perturbation theory for the Raman spectrum (r2SCAN, on rev-vdW-DF2's modes) predicts that anticotunnite Rb2S has a share of the strongest Raman line in the spectrum's area of 17 %.
perturbation theory for the Raman spectrum (r2SCAN, on rev-vdW-DF2's modes) predicts that SnClF (Pnma) has a share of the strongest Raman line in the spectrum's area of 40 %.